We ran HSE06 on GaSe<sub>2</sub> [P1, #1] (+2.4% uniaxial strain along [100]) and found that its computed bandgap is 1.54 eV.
When KNbO3 [Pm-3m] is calculated with r2SCAN, the computed bandgap is 1.93 eV.
When PdAl2F5 [P4/mmm] (on the lattice of PdTl2F5) is calculated with PBEsol, the computed bandgap is 0.00 eV.
When LaAuSbBi [Pmm2, #25] (-2% uniaxial strain along [001]) is calculated with r2SCAN, the computed bandgap is 0.00 eV.
When Al<sub>2</sub>Ga<sub>3</sub>N<sub>4</sub>As [Cm, #8] is calculated with GAM, the computed bandgap is 0.00 eV.
When SnAl<sub>2</sub>MgO<sub>6</sub> [P-3m1, #164] is calculated with HSE06+D3(BJ), the computed bandgap is 1.51 eV.
We ran r2SCAN on Si<sub>7</sub>Ge<sub>5</sub> [Cm, #8] and found that its computed bandgap is 0.00 eV.
When alpha-CdUO<sub>4</sub> (+4.5% biaxial strain in the (0001) plane) is calculated with DD-RSH-CAM, the computed bandgap is 4.57 eV.
We ran PBEsol on VO<sub>2</sub>(R) (+1.2% shear strain between [110] and [001]) and found that its computed bandgap is 0.00 eV. As measured, unstrained VO2 (P21/c) has a band gap of 0.7 eV (300 K).
We ran HSE06 on Au<sub>5</sub>W [Cmmm, #65] and found that its computed bandgap is 0.00 eV.
When SnZr<sub>2</sub>S<sub>2</sub>Se<sub>4</sub> [P3m1, #156] is calculated with HSE06, the computed bandgap is 0.91 eV.
When Ta5VRhNi [P1] (P1 order with 50% unlike pairs) is calculated with HSE06, the computed bandgap is 0.00 eV.
We ran HSE06 on VAlCl<sub>4</sub>I<sub>2</sub> [C2/m, #12] and found that its computed bandgap is 2.32 eV.
When B2 HfNi is calculated with N12-SX, the computed bandgap is 0.00 eV.
When Sn<sub>4</sub>PbS<sub>2</sub>Te<sub>3</sub> [I4/mmm, #139] is calculated with HSEsol, the computed bandgap is 0.00 eV.
We ran PBEsol on a sheet of GeBiSbS4 and found that its computed bandgap is 0.51 eV.
When Pb<sub>2</sub>La [Cmmm, #65] is calculated with HSE06, the computed bandgap is 0.00 eV.
When AgLi<sub>2</sub>F<sub>3</sub> [P-3m1, #164] (at 3 GPa) is calculated with HSE06, the computed bandgap is 3.95 eV.
When TaAl<sub>2</sub>PO<sub>8</sub> [Cmmm, #65] (at 6 GPa) is calculated with DD-r2SCANH, the computed bandgap is 4.08 eV.
We ran HSE06 on GaAlLi<sub>2</sub>K<sub>4</sub>P<sub>4</sub> [I222, #23] (+1.5% biaxial strain in the (001) plane, other dimensions held) and found that its computed bandgap is 2.35 eV.
We ran WC on CuV<sub>3</sub>N [Pm-3m, #221] (on the lattice of Co3CuN) and found that its computed bandgap is 0.00 eV.
We ran r2SCAN on CuIr [Pm-3m, #221] and found that its computed bandgap is 0.00 eV.
We ran HSE06 on SnGa<sub>2</sub>CdAs<sub>4</sub> [I-42m, #121] and found that its computed bandgap is 0.57 eV.
When PbNa<sub>2</sub>I<sub>4</sub> [Imma, #74] (Imma order with 46% unlike pairs) is calculated with B1WC, the computed bandgap is 3.20 eV.
When Au2N2C2SO [Pm] is calculated with r2SCAN+D3(BJ), the computed bandgap is 1.88 eV.
When BiAlMg<sub>2</sub>O<sub>6</sub> [R3, #146] is calculated with HSE06, the computed bandgap is 2.92 eV.
When In<sub>3</sub>Sc<sub>4</sub>S [Cmmm, #65] is calculated with v2-sregTM, the computed bandgap is 0.00 eV.
When VTi<sub>2</sub>HfN<sub>4</sub> [Cm, #8] (on the lattice of HfZr2VN4) is calculated with r2SCAN, the computed bandgap is 0.00 eV.
We ran r2SCAN on Ti2Cr2CN3 [Cmm2] and found that its computed bandgap is 0.00 eV.
We ran LDA (VWN) on GaTa<sub>2</sub>Se<sub>2</sub> [R-3m, #166] and found that its computed bandgap is 0.00 eV.
When In<sub>2</sub>Ni<sub>5</sub> [Cccm, #66] (+3% biaxial strain in the (001) plane, other dimensions held) is calculated with r2SCAN, the computed bandgap is 0.00 eV.
We ran HISS on Sn<sub>2</sub>Zn<sub>4</sub>Rh<sub>8</sub>CdMg [I4/mmm, #139] (on the lattice of MgCdRh8Zn4Ge2) and found that its computed bandgap is 0.00 eV.